{"formula": "CoSn-type RhPb", "xc": "DFT (PBE)", "density [g/cc]": 11.94, "energy above the convex hull of competing phases [meV per atom]": -10, "crystal binding energy relative to isolated atoms [eV atom⁻¹]": 4.40, "Fermi-level density of states [per eV per atom]": 0.36}
{"formula": "lithium titanium vanadium oxide (Li₂TiVO₄)", "sg": "No. 74", "xc": "r²SCAN+U", "density [g/cc]": 4.04, "energy above the convex hull of competing phases [meV per atom]": 10}
{"formula": "YPtCd2", "sg": "Pmmn", "case": "no spin", "xc": "r2SCAN meta-GGA", "density [g/cc]": 9.76, "crystal binding energy relative to isolated atoms [eV atom⁻¹]": 3.66, "Fermi-level density of states [per eV per atom]": 0.57}
{"formula": "BiAc₄O₄Br", "sg": "No. 65", "xc": "r²SCAN+rVV10", "density [g/cc]": 8.58, "energy above the convex hull of competing phases [meV per atom]": -56, "crystal binding energy relative to isolated atoms [eV atom⁻¹]": 6.25}
{"formula": "strontium palladium arsenide (SrPdAs)", "sg": "No. 194", "xc": "r2SCAN meta-GGA", "density [g/cc]": 6.28, "energy above the convex hull of competing phases [meV per atom]": -50, "crystal binding energy relative to isolated atoms [eV atom⁻¹]": 4.00, "Fermi-level density of states [per eV per atom]": 0.61}
{"formula": "VReCl6", "sg": "Pnnm", "xc": "PBE+U", "density [g/cc]": 2.91}
{"formula": "Sc-Zr-Al compound ScZrAl₄", "sg": "No. 216", "xc": "r2SCAN meta-GGA", "density [g/cc]": 3.81, "energy above the convex hull of competing phases [meV per atom]": 1, "crystal binding energy relative to isolated atoms [eV atom⁻¹]": 4.58, "Fermi-level density of states [per eV per atom]": 0.33}
{"formula": "lithium nickel copper germanide (LiNiCuGe)", "sg": "No. 216", "xc": "r2SCAN meta-GGA", "density [g/cc]": 7.17, "energy above the convex hull of competing phases [meV per atom]": 39, "crystal binding energy relative to isolated atoms [eV atom⁻¹]": 3.73, "Fermi-level density of states [per eV per atom]": 0.39}